| Formula | Case | Theory | Remark | Isotropic component of the sulfur-33 hyperfine interaction [MHz] | b(³³S) [A∥ = a + 2b] [MHz] |
|---|---|---|---|---|---|
| Ge | S_{Ge}–V_{Ge}, at the measured lattice, charge -1, spin 1/2, about Cs symmetry, nucleus: S with 3 Ge at 2.41 Å, part of the defect, 3.84 Å from the atom with the most spin | HSE06 | probably depends on the cell's size; sensitive to the k-mesh; the isotropic part lacks core polarization | -0.41 | 0.33 |